Calculated properties

* LiF (space group Fm-3m), neutral F vacancy, 54-atom cell, Li-rich: PBEsol defect formation enthalpy ΔHf 1.09 eV
* TiNbAl6 (space group C2/m, No. 12), (010)-oriented surface, film 3.8 angstroms in thickness: r2SCAN vacuum work function 4.26 eV